## the gas-phase abstraction SiH(N(CH3)2)3 + CH3 → SiH(N(CH2)(CH3))(N(CH3)2)2 + CH4
PW6B95-D3(BJ)//ωB97X-D3(BJ) results
reaction enthalpy at 298 K: -65.8 kJ/mol